Substitutional Pb solute on the Ge site at a coherent (111) twin boundary in Ge (No. 227) (net charge 0 e) was studied in PBEsol on rescaled r2SCAN geometries (VASP) (remark: not checked against measurements), where its segregation energy at the site closest to the fault plane (negative = bound) equals -0.042 eV.
Substitutional Rh solute on the Ru site at a coherent (10-11) twin boundary in Ru (No. 194) was studied in RPBE on r2SCAN geometries (remark: not checked against measurements), where its ΔE_seg (smaller-volume site in the fault plane, negative = segregation favored) equals -0.022 eV and its segregation energy at the lowest-energy site near the fault (negative = bound) equals -0.031 eV.
Within r2SCAN meta-GGA, Ir-site Ge at the (111) ISF in Ir (No. 225) (remark: not checked against measurements) is found to have a segregation energy at the site closest to the fault plane (negative = bound) of -0.268 eV.
a single Mo-for-Si substitution 3.1 Å beneath the terminating Ni layer of δ-Ni2Si(100) (axis convention b < a < c) was studied in r2SCAN+rVV10 on rescaled rev-vdW-DF2 geometries (remark: the same calculation in rev-vdW-DF2 missed its lab check on pure metals; reference state: metastable, as a structure with a displaced host atom lies lower), where its segregation energy ΔE_seg referenced to a like site 3.5 Å beneath the surface (negative values favour this site) equals 0.08 eV.
Within PBEsol on rescaled r2SCAN geometries (VASP), Hf on Si's site at the triple Shockley stacking fault (5,3) on (0001) in SiC (P63mc) (4H polytype, Zhdanov numbers counted towards the Si face, charge 0) (remark: not checked against measurements) is found to have a segregation energy at the site closest to the fault plane (relative to the bulk cubic site, negative if bound) of 0.152 eV and a segregation energy at the most favorable site near the fault (relative to the bulk cubic site, negative if bound) of 0.013 eV.
Within RPBE on r2SCAN geometries, Li on Al's site at the top of the slip by 1/6[11-2] on (111) in Al (Fm-3m) (remark: not checked against measurements) is found to have a segregation energy at the site closest to the fault plane (negative = bound) of 0.013 eV.
Molybdenum on the tantalum sublattice at the γus configuration for (110) slip by 1/2[1-11] in Ta (No. 229) was studied in RPBE on r2SCAN geometries (remark: not checked against measurements), where its segregation energy at the site closest to the fault plane (negative = bound) equals 0.199 eV and its segregation energy at the lowest-energy site near the fault (negative = bound) equals 0.003 eV.
Substitutional Ti on the Al sublattice at an anti-phase boundary on (110) in NiAl (No. 221) (R = 1/2[1-11], after in-plane sliding away from the ideal structure) was studied in r2SCAN meta-GGA (remark: not checked against measurements), where its segregation energy at the site closest to the fault plane (negative = bound) equals -0.112 eV.
Within RPBE on r2SCAN geometries, Al on Mo's site at the coherent twin boundary on (112) in Mo (Im-3m) (remark: not checked against measurements) is found to have a segregation energy at the site closest to the fault plane (negative = bound) of 0.047 eV and a segregation energy at the lowest-energy site near the fault (negative = bound) of -0.016 eV.
Within PBEsol on rescaled r2SCAN geometries (VASP), P-site Bi at the (111) ISF in InP (No. 216) (net charge 0 e) (remark: not checked against measurements) is found to have a segregation energy at the site closest to the fault plane (negative = bound) of -0.006 eV and a segregation energy at the lowest-energy site near the fault (negative = bound) of -0.007 eV.
Within PBEsol on r2SCAN geometries, Mn replacing Al at the I1 fault, (0001) plane, in AlN (No. 186) (net charge -1 e) (remark: not checked against measurements) is found to have a dopant segregation energy at the site closest to the fault plane, taken from the side of the polar fault with the lower dopant energy, negative values meaning segregation is favored of 0.090 eV and a dopant segregation energy at the most favorable site near the fault, taken from the side of the polar fault with the lower dopant energy, negative values meaning segregation is favored of -0.076 eV.
Pt-site Hf at the (111) ISF in Pt (No. 225) was studied in PBEsol on r2SCAN geometries (remark: not checked against measurements), where its segregation energy at the site closest to the fault plane (negative = bound) equals -0.135 eV and its segregation energy at the lowest-energy site near the fault (negative = bound) equals -0.127 eV.
Within r2SCAN meta-GGA, tellurium on the copper sublattice at the γus configuration for (110) slip by 1/2[1-10] in Cu (No. 225) (remark: not checked against measurements) is found to have a segregation energy at the site closest to the fault plane (negative = bound) of -0.398 eV.
Sn_Ga at the inversion domain boundary with the IDB* structure on the (10-10) plane in GaN (No. 186) (net charge +1 e) was studied in r2SCAN meta-GGA (remark: not checked against measurements), where its segregation energy at the site closest to the fault plane (negative = bound) equals 0.075 eV and its segregation energy at the lowest-energy site near the fault (negative = bound) equals -0.013 eV.
Substitutional Mg solute on the Ga site at a coherent (111) twin boundary in GaP (No. 216) (rotational twin, charge state -1) was studied in PBEsol on rescaled r2SCAN geometries (VASP) (remark: not checked against measurements; uncertain by about 0.005 eV from the potential step across the fault), where its dopant segregation energy at the site closest to the fault plane, taken from the side of the polar fault with the lower dopant energy, negative values meaning segregation is favored equals -0.019 eV.
Ag interstitial at the (111) coherent twin boundary in Si (No. 227) (net charge +1 e) was studied in HSE06 on r2SCAN geometries (VASP) (remark: not checked against measurements), where its segregation energy at the lowest-energy site in the fault (negative = bound) equals -0.241 eV.